Relaxed structures from a DFT study of the etch step (*NH)Si(CH3)3 + HF(g) + H2O(g) → *NH2 + H2O(g) + SiF(CH3)3(g) (HF breaking the last Si-N back bond, with H2O as the proton's relay) on α-cristobalite SiO2(101) with 4.9 single silanols per nm²

They can include metastable forms, forms that only their symmetry keeps from distorting, and reference structures, such as a clean host or a free molecule. Many lattices were held, and may come from another functional. Learned potentials proposed many of the starting structures, and made any amorphous part.

A slab (3 C, 1 F, 28 H, 1 N, 64 O and 33 Si atoms), relaxed in r2SCAN+rVV10 with the first 40 atoms held:
130
Lattice="12.8567 0 0 -2.0524 12.6918 0 0 0 27.5" pbc="T T F"
H 7.08 2.814 6
H 3.353 5.987 6
H -0.375 9.16 6
H 8.755 12.333 6
H 1.73 0.184 6.474
H 10.859 3.357 6.474
H 7.132 6.53 6.474
H 3.405 9.703 6.474
O 5.86 1.102 7.332
O 2.133 4.275 7.332
O 11.262 7.448 7.332
O 7.535 10.621 7.332
Si 6.589 2.542 7.355
Si 2.862 5.715 7.355
Si -0.866 8.888 7.355
Si 8.264 12.061 7.355
Si 2.254 0.295 7.843
O 9.267 0.518 7.773
Si 11.383 3.467 7.843
O 5.539 3.691 7.773
Si 7.656 6.64 7.843
O 1.812 6.864 7.773
Si 3.929 9.813 7.843
O 10.941 10.037 7.773
O 0 2.816 7.898
O 9.129 5.989 7.898
O 5.402 9.162 7.898
O 1.675 12.335 7.898
Si 5.232 0.017 8.345
O 2.383 1.84 8.29
Si 1.505 3.19 8.345
O 11.512 5.013 8.29
Si 10.634 6.363 8.345
O 7.785 8.186 8.29
Si 6.907 9.536 8.345
O 4.058 11.358 8.29
O 7.806 2.577 8.414
O 4.078 5.75 8.414
O 0.351 8.923 8.414
O 9.481 12.096 8.414
Si 9.108 1.724 8.843
Si 1.646 8.065 8.846
O 10.411 2.676 8.868
Si 5.376 4.893 8.859
O 6.682 5.845 8.866
O 2.955 9.016 8.869
Si 10.778 11.236 8.852
O -0.772 12.189 8.866
O 5.314 0.638 9.835
O 1.538 3.82 9.832
O 10.673 6.998 9.826
O 6.897 10.155 9.834
O 8.923 1.151 10.342
O 1.403 7.482 10.329
O 10.557 10.653 10.34
O 5.176 4.335 10.365
O 1.859 11.602 11.208
Si 4.667 0.333 11.276
O 0.194 2.107 11.28
Si 0.939 3.543 11.304
O 9.268 5.326 11.272
Si 10.073 6.735 11.298
Si 6.381 9.865 11.331
O 5.675 8.418 11.409
O 3.627 1.507 11.635
O -0.091 4.718 11.696
O 9.065 7.929 11.685
O 5.299 11.009 11.745
Si 9.488 1.347 11.843
Si 1.998 7.627 11.824
Si -1.711 10.811 11.841
Si 5.708 4.465 11.893
O 3.474 6.982 11.868
O -0.235 10.163 11.916
O 10.944 0.69 12.025
O 7.196 3.845 12.014
O -1.571 12.37 12.246
O 9.581 2.893 12.289
O 2.147 9.182 12.259
O 7.617 10.011 12.348
Si 1.282 10.548 12.299
O 5.826 0.329 12.423
Si 12.483 1.044 12.367
O 2.138 3.543 12.393
Si 8.721 4.26 12.363
O 5.804 5.998 12.397
O 11.262 6.724 12.387
Si 4.944 7.372 12.419
O 8.453 0.546 12.806
Si 3.425 2.645 12.772
Si -0.278 5.884 12.814
O 1.018 6.85 12.841
Si 8.867 9.08 12.813
Si 5.143 12.243 12.76
O 4.721 3.608 12.85
O 10.182 10.025 12.866
O 1.433 11.252 13.76
O 12.549 1.653 13.868
O 8.927 4.84 13.868
O 4.778 7.997 13.898
H 8.649 5.744 14.063
H 3.246 0.951 14.204
H 0.554 1.901 14.224
O 3.127 1.91 14.196
O 8.542 8.388 14.23
O -0.443 5.285 14.306
H 5.502 8.551 14.352
H 1.812 10.647 14.433
N 5.039 11.627 14.422
H 11.573 4.859 14.503
H 7.126 2.168 14.561
H 5.693 10.757 14.589
H 4.115 11.204 14.603
H 7.764 8.802 14.686
H 3.482 8.933 14.682
F 6.354 9.534 15.023
H 9.812 0.565 15.101
O 2.994 9.609 15.209
H 5.64 1.661 15.374
C 6.729 1.714 15.473
Si 7.491 0.063 15.83
C 9.337 0.075 15.953
H 7.664 11.742 16.017
H 2.987 9.278 16.111
H 6.95 2.401 16.296
H 9.65 0.605 16.858
H 3.561 11.842 17.168
C 4.648 11.902 17.278
H 5.045 10.887 17.377
H 4.858 12.439 18.207
